crystal, space group, theory, imaginary part of the interband dielectric function at 0.5 eV, imaginary part of the interband dielectric function at 0.75 eV, imaginary part of the interband dielectric function at 1 eV, imaginary part of the interband dielectric function at 1.25 eV, imaginary part of the interband dielectric function at 1.5 eV, imaginary part of the interband dielectric function at 2 eV
Nd₃B₂N₄, Immm, DFT-r2SCAN, 4.4, 2.5, 2.2, 4.1, 2.4, 3.1